DFT results

Calculations on OH on F-functionalized α-cristobalite SiO₂(101) (4.9 F per nm²) (coverage 0.61 per nm², intact) with r2SCAN+rVV10 (remark: not checked against measurements) yield an electronic adsorption energy ΔE_ads, exothermic negative of -0.29 eV.